## CaRhSb (Pnma)
r2SCAN results
electric field gradient Vzz at Sb: 10.7 ×10²¹ V/m²
Sb-site field-gradient asymmetry parameter: 0.09
Sb quadrupolar coupling constant CQ (absolute value): 141 MHz
highest NQR transition frequency for Sb: 42.1 MHz

## Y2SnAs (Cmcm)
r²SCAN+rVV10 results
electric field gradient Vzz at Sn: -17.0 ×10²¹ V/m²
Sn-site field-gradient asymmetry parameter: 0.59
electric field gradient Vzz at As: -6.15 ×10²¹ V/m²
As-site field-gradient asymmetry parameter: 0.06
As quadrupolar coupling constant CQ (absolute value): 46.3 MHz
highest NQR transition frequency for As: 23.1 MHz

## Zn3O(SO4)2 (Cmcm)
r2SCAN results
electric field gradient Vzz at S: -0.23 ×10²¹ V/m²
S-site field-gradient asymmetry parameter: 0.55
S quadrupolar coupling constant CQ (absolute value): 0.390 MHz
highest NQR transition frequency for S: 0.205 MHz

## L12 Mn3Rh (Pm-3m)
r2SCAN results
electric field gradient Vzz at Mn: 2.93 ×10²¹ V/m²
Mn-site field-gradient asymmetry parameter: 0.01
Mn quadrupolar coupling constant CQ (absolute value): 23.4 MHz
highest NQR transition frequency for Mn: 7.02 MHz
electric field gradient Vzz at Rh: -2.04 ×10²¹ V/m²
Rh-site field-gradient asymmetry parameter: 0.00

## Pd5Ag2Zn (I4/mmm)
r2SCAN results
electric field gradient Vzz at Ag: 3.32 ×10²¹ V/m²
Ag-site field-gradient asymmetry parameter: 0.03
electric field gradient Vzz at Zn: -1.41 ×10²¹ V/m²
Zn-site field-gradient asymmetry parameter: 0.00
Zn quadrupolar coupling constant CQ (absolute value): 4.15 MHz
highest NQR transition frequency for Zn: 1.24 MHz

## Sr2Ag2Zn15 (R-3m)
r2SCAN results
electric field gradient Vzz at Sr: 0.00 ×10²¹ V/m²
electric field gradient Vzz at Ag: 5.91 ×10²¹ V/m²
Ag-site field-gradient asymmetry parameter: 0.00

## Li6Nb2O7 (P-1)
r2SCAN results
electric field gradient Vzz at Nb: -2.92 ×10²¹ V/m²
Nb-site field-gradient asymmetry parameter: 0.16
Nb quadrupolar coupling constant CQ (absolute value): 22.6 MHz
highest NQR transition frequency for Nb: 3.76 MHz

## SrNi2Ir (Pmmn)
r2SCAN results
electric field gradient Vzz at Sr: -10.6 ×10²¹ V/m²
Sr-site field-gradient asymmetry parameter: 0.10
Sr quadrupolar coupling constant CQ (absolute value): 78.5 MHz
highest NQR transition frequency for Sr: 13.1 MHz
electric field gradient Vzz at Ni: -5.24 ×10²¹ V/m²
Ni-site field-gradient asymmetry parameter: 0.57

## Ni9Ga2Ge (P4/mmm)
r2SCAN results
electric field gradient Vzz at Ga: -0.03 ×10²¹ V/m²
electric field gradient Vzz at Ge: 0.26 ×10²¹ V/m²
Ge-site field-gradient asymmetry parameter: 0.00
Ge quadrupolar coupling constant CQ (absolute value): 1.25 MHz
highest NQR transition frequency for Ge: 0.208 MHz

## MgAu3 (I4/mmm)
r2SCAN results
electric field gradient Vzz at Mg: 0.09 ×10²¹ V/m²
Mg-site field-gradient asymmetry parameter: 0.00
Mg quadrupolar coupling constant CQ (absolute value): 0.448 MHz
highest NQR transition frequency for Mg: 0.134 MHz

## MoIn4 (Im-3m)
r2SCAN results
electric field gradient Vzz at Mo: 0.00 ×10²¹ V/m²
electric field gradient Vzz at In: -34.1 ×10²¹ V/m²
In-site field-gradient asymmetry parameter: 0.00
In quadrupolar coupling constant CQ (absolute value): 636 MHz
highest NQR transition frequency for In: 106 MHz

## C17H12FNO (P-1)
r²SCAN+rVV10 results
electric field gradient Vzz at O: -15.1 ×10²¹ V/m²
O-site field-gradient asymmetry parameter: 0.32
O quadrupolar coupling constant CQ (absolute value): 9.33 MHz
highest NQR transition frequency for O: 2.75 MHz
electric field gradient Vzz at N: -6.92 ×10²¹ V/m²
N-site field-gradient asymmetry parameter: 0.40

## La4Ga2O (I4/mmm)
r2SCAN results
electric field gradient Vzz at Ga: -2.37 ×10²¹ V/m²
Ga-site field-gradient asymmetry parameter: 0.00
Ga quadrupolar coupling constant CQ (absolute value): 9.80 MHz
highest NQR transition frequency for Ga: 4.90 MHz
electric field gradient Vzz at O: 5.13 ×10²¹ V/m²
O-site field-gradient asymmetry parameter: 0.00

## LaTaN3 (P2_1/c)
r2SCAN results
electric field gradient Vzz at La: -18.6 ×10²¹ V/m²
La-site field-gradient asymmetry parameter: 0.13
La quadrupolar coupling constant CQ (absolute value): 92.8 MHz
highest NQR transition frequency for La: 19.8 MHz
electric field gradient Vzz at Ta: 30.1 ×10²¹ V/m²
Ta-site field-gradient asymmetry parameter: 0.05

## Sc3RhGa3Si2 (P-62m)
r2SCAN results
electric field gradient Vzz at Sc: 1.35 ×10²¹ V/m²
Sc-site field-gradient asymmetry parameter: 0.03
Sc quadrupolar coupling constant CQ (absolute value): 7.20 MHz
highest NQR transition frequency for Sc: 1.54 MHz
electric field gradient Vzz at Rh: 3.92 ×10²¹ V/m²
Rh-site field-gradient asymmetry parameter: 0.00

## Sr2YBiO6 (R-3)
r2SCAN results
electric field gradient Vzz at Bi: 0.29 ×10²¹ V/m²
Bi-site field-gradient asymmetry parameter: 0.00
Bi quadrupolar coupling constant CQ (absolute value): 2.91 MHz
highest NQR transition frequency for Bi: 0.486 MHz
electric field gradient Vzz at O: 8.03 ×10²¹ V/m²
O-site field-gradient asymmetry parameter: 0.26